Simulation summary

1. Si2N2O (Cmc21), O on N's site, charge -1, C1 symmetry, atom: the defect's O, with 2 Si as neighbours: r²SCAN Einstein wavenumber ν̃_E in the stiffest direction with the remaining atoms held fixed 962 1/cm, Einstein wavenumber along the intermediate principal axis (all other atoms fixed) 464 1/cm, single-atom vibrational frequency in the softest direction with all other atoms frozen 310 1/cm
2. beta-silicon nitride, complex of C substituting for Si and a vacant Si site, charge -4, C1 symmetry, atom: the defect's C, with 3 N as neighbours: r²SCAN (remark: the structure may be metastable in r2SCAN; further local modes may be missing) Einstein wavenumber ν̃_E in the stiffest direction with the remaining atoms held fixed 1291 1/cm, Einstein wavenumber along the intermediate principal axis (all other atoms fixed) 719 1/cm, single-atom vibrational frequency in the softest direction with all other atoms frozen 604 1/cm
3. alpha-quartz SiO2 (P3221), C on O's site next to Ge on Si's site, charge -2, C1 symmetry, atom: the defect's C, with 2 Si and 1 Ge as neighbours: r²SCAN Einstein wavenumber ν̃_E in the stiffest direction with the remaining atoms held fixed 1010 1/cm, Einstein wavenumber along the intermediate principal axis (all other atoms fixed) 929 1/cm, single-atom vibrational frequency in the softest direction with all other atoms frozen 370 1/cm
4. monoclinic zirconia, N substituting for O, charge +4, at a 3-fold site of O, C1 symmetry, atom: the defect's N, with 2 O and 2 Zr as neighbours: r²SCAN Einstein wavenumber ν̃_E in the stiffest direction with the remaining atoms held fixed 914 1/cm, Einstein wavenumber along the intermediate principal axis (all other atoms fixed) 752 1/cm, single-atom vibrational frequency in the softest direction with all other atoms frozen 305 1/cm
5. diamond cubic silicon (Fd$\bar{3}$m, #227), complex of a C substitutional and a H interstitial defect, charge -1, C3v symmetry, atom: the defect's C, with 1 H and 3 Si as neighbours: r²SCAN Einstein wavenumber ν̃_E in the stiffest direction with the remaining atoms held fixed 765 1/cm, Einstein wavenumber along the intermediate principal axis (all other atoms fixed) 639 1/cm, single-atom vibrational frequency in the softest direction with all other atoms frozen 626 1/cm
6. zinc-blende GaAs (F-43m), Si on As's site next to Si on Ga's site, charge 0, C3v symmetry, atom: one of the defect's two Si, with 1 Si and 3 Ga as neighbours: r²SCAN Einstein wavenumber ν̃_E in the stiffest direction with the remaining atoms held fixed 351 1/cm, Einstein wavenumber along the intermediate principal axis (all other atoms fixed) 349 1/cm, single-atom vibrational frequency in the softest direction with all other atoms frozen 349 1/cm
7. 4H-SiC (P63mc), F on C's site next to P on C's site, 4H polytype, charge +1, C1 symmetry, atom: the defect's F, with 1 Si as neighbours: HSE06 at r2SCAN's lattice Einstein wavenumber ν̃_E in the stiffest direction with the remaining atoms held fixed 602 1/cm
8. baddeleyite-type hafnium oxide, complex of Si substituting for Hf and a N interstitial defect, charge +1, C1 symmetry, atom: the defect's N, with 2 O, 1 Si and 2 Hf as neighbours: r²SCAN Einstein wavenumber ν̃_E in the stiffest direction with the remaining atoms held fixed 823 1/cm, Einstein wavenumber along the intermediate principal axis (all other atoms fixed) 639 1/cm, single-atom vibrational frequency in the softest direction with all other atoms frozen 571 1/cm
9. α-alumina, complex of C substituting for Al and Zr substituting for Al, charge +2, C3 symmetry, atom: the defect's C, with 3 O as neighbours: r²SCAN Einstein wavenumber ν̃_E in the stiffest direction with the remaining atoms held fixed 1236 1/cm, Einstein wavenumber along the intermediate principal axis (all other atoms fixed) 1233 1/cm, single-atom vibrational frequency in the softest direction with all other atoms frozen 736 1/cm
10. IGZO (P2/m, #10), complex of Si substituting for Ga and a vacant Zn site, Ga and Zn ordered in rows, charge -1, C1 symmetry, atom: the defect's Si, with 4 O as neighbours: r²SCAN Einstein wavenumber ν̃_E in the stiffest direction with the remaining atoms held fixed 683 1/cm, Einstein wavenumber along the intermediate principal axis (all other atoms fixed) 628 1/cm, single-atom vibrational frequency in the softest direction with all other atoms frozen 543 1/cm
11. h-BN (P63/mmc), vacancy of B next to interstitial H, at the measured lattice, charge -2, C1 symmetry, atom: the defect's H, with 1 N as neighbours: r²SCAN (remark: the structure may be metastable in r2SCAN) Einstein wavenumber ν̃_E in the stiffest direction with the remaining atoms held fixed 2624 1/cm, Einstein wavenumber along the intermediate principal axis (all other atoms fixed) 1265 1/cm, single-atom vibrational frequency in the softest direction with all other atoms frozen 1048 1/cm
12. 2H-tungsten disulfide, complex of a vacant S site and a H interstitial defect, 2H polytype, at the measured lattice, charge +1, C3v symmetry, atom: the defect's H, with 3 W as neighbours: r²SCAN Einstein wavenumber ν̃_E in the stiffest direction with the remaining atoms held fixed 1105 1/cm, Einstein wavenumber along the intermediate principal axis (all other atoms fixed) 832 1/cm, single-atom vibrational frequency in the softest direction with all other atoms frozen 820 1/cm
13. c-indium oxide, complex of C substituting for O and N substituting for O, charge +3, C1 symmetry, atom: the defect's N, with 1 C and 3 In as neighbours: r²SCAN Einstein wavenumber ν̃_E in the stiffest direction with the remaining atoms held fixed 1050 1/cm, Einstein wavenumber along the intermediate principal axis (all other atoms fixed) 656 1/cm, single-atom vibrational frequency in the softest direction with all other atoms frozen 393 1/cm